Computed values

crystal	case	theory	⁶⁷Zn quadrupolar coupling constant CQ [MHz]	η	spin density integrated over the atom's Voronoi cell [electrons]	Np↑ − Np↓ in the atom's PAW sphere [electrons]	integrated d spin density inside the atomic PAW sphere [electrons]
ZnO	Mg_Zn–V_Zn pair, charge -1, spin 1/2, about Cs symmetry, nucleus: Zn with 4 O at 1.96 to 1.98 Å, 3.55 Å from the atom with the most spin	HSE06	-2.01	0.35	-0.001	-0.001	0.001